DFT results

TiZrHfN3 (P3m1, trigonal), biaxial ε∥ = -1.2%, (0001) plane by r²SCAN → near-Fermi-level density of states (DOS, window half-width ≈ 0.2 eV) 0.336 states/eV per atom, ΔE vs. the undeformed cell 4.867 meV/atom, mean biaxial stress (tension positive) -5.803 GPa
eta-Sn4Au (Ccce, orthorhombic) by DFT-LDA → near-Fermi-level density of states (DOS, window half-width ≈ 0.2 eV) 0.439 states/eV per atom